tetragonal Sc<sub>4</sub>PdPt<sub>3</sub> [P4/mmm, No. 123] was studied in r2SCAN, where its ω<sub>p</sub> equals 6.30 eV, its root mean square (RMS) electron velocity on the Fermi surface equals 6.98 ×10⁵ m/s, its ρλ equals 8.90 ×10⁻¹⁶ Ω m², its minimum plasma frequency equals 6.28 eV, its largest intraband plasma frequency equals 6.34 eV and its product of resistivity and electron mean free path along the most favourable axis equals 8.68 ×10⁻¹⁶ Ω m².